Cu2Al2TeSe3 (C2); r²SCAN, harmonic; root-mean-square displacement of Cu along one axis at 298 K by r2SCAN: 0.1312 Å
Cu2Se3 (Fdd2); r²SCAN+rVV10; density: 5.95 g/cm³; energy above competing phases: 107 meV/atom; cohesive energy: 3.33 eV/atom; states at Fermi level: 0.35 per eV per atom
T2-MgAl2C2 (P-3m1), temperature: 300, grain: 20, mass of: Mg, mass: 6.0; Boltzmann equation in r²SCAN, with Mg's mass set to 6; share of the lattice thermal conductivity that is tunnelling between modes at 300 K by the Boltzmann equation in r2SCAN, with one element's mass changed: 1.94 %; share of the heat-carrying phonons' scattering that is by four-phonon collisions at 300 K by the Boltzmann equation in r2SCAN, with one element's mass changed: 5.1 %; free path beyond which half of the heat is carried at 300 K by the Boltzmann equation in r2SCAN, with one element's mass changed: 35.5 nm; lattice thermal conductivity along a at 300 K by the Boltzmann equation in r2SCAN, with one element's mass changed: 24.70 W/(m K); lattice thermal conductivity along b at 300 K by the Boltzmann equation in r2SCAN, with one element's mass changed: 24.70 W/(m K); lattice thermal conductivity along c at 300 K by the Boltzmann equation in r2SCAN, with one element's mass changed: 16.86 W/(m K)
Zr2InC MAX phase (P63/mmc); r2SCAN meta-GGA; formation energy: -0.83 eV/atom
Ge3TeSe2 (P3m1); HSE06+D3; volume: 24.5 Å³/atom
LaVN3 (P1), temperature: 900, carriers: electrons, doping: 19; r2SCAN meta-GGA; ratio of the best axis's peak power factor with electrons at 900 K by AMSET to the worst axis's at that doping: 14.3; peak figure of merit with electrons at 900 K for an assumed lattice: 0.49; electrons' deformation potential: 0.9 eV; electronic permittivity, as AMSET was given it: 10.4; static permittivity, as AMSET was given it: 27.2; polar phonon's effective energy: 53 meV
Co3Pt5 (Cmmm); r2SCAN meta-GGA; calculated band gap: 0.00 eV
PbCu2Te2S (Imm2); r2SCAN meta-GGA; bulk modulus: 52 GPa
Sm3GaO6 (Cmc21); BSE on r²SCAN; linear dichroism of the O K edge: 1.56 Mb; depth of the O K edge's first peak under the conduction band by the Bethe-Salpeter equation: 0.3 eV
SrRuO4 (I41/a), bands: r2scan; r2SCAN meta-GGA; width W of the frontier d bands: 0.80 eV; strongest hopping in the frontier d bands: 0.067 eV; spread of the frontier d orbitals' levels: 0.11 eV
rhombohedral Al4C3 (R-3m); rev-vdW-DF2; net magnetic moment: 0.00 μB/atom
PtRhTe3 (R-3m); r²SCAN+D4; formation energy: -0.34 eV/atom
ordered Mg0.5Zn0.5S (P-4m2); AMSET without the carriers' screening of phonons (r²SCAN's bands fitted to HSE06's, with spin-orbit coupling); mobility of holes at 600 K by AMSET: 5 cm²/(V s); peak power factor with holes at 600 K by AMSET: 13.1 μW/(cm K²); Seebeck coefficient with 10¹⁹ holes per cm³ at 600 K by AMSET: 518 μV/K; peak figure of merit with holes at 600 K for an assumed lattice: 0.50; mobility of holes at 600 K by AMSET along the second-best axis: 5 cm²/(V s); rate at which polar phonons scatter holes in the pure crystal at 600 K: 270.0 per ps
(10-11)-oriented Ta3N surface (P6322); r2SCAN meta-GGA; work function: 3.95 eV
HoNiC2 (Amm2); r2SCAN meta-GGA; density: 8.67 g/cm³; energy above competing phases: -72 meV/atom; states at Fermi level: 0.25 per eV per atom
La3Au3Sb4 (I-43d); AMSET without the carriers' screening of phonons (r²SCAN's bands fitted to HSE06's, with spin-orbit coupling); share of polar phonons in the pure crystal's scattering of holes at 900 K: 94 %; ratio of the best axis's peak power factor with holes at 900 K by AMSET to the worst axis's at that doping: 1.0; peak power factor with holes at 900 K by AMSET along the best axis: 44.3 μW/(cm K²); conductivity with 10¹⁹ holes per cm³ at 900 K by AMSET: 32 S/cm; mobility with 10¹⁹ holes per cm³ at 900 K by AMSET: 19 cm²/(V s)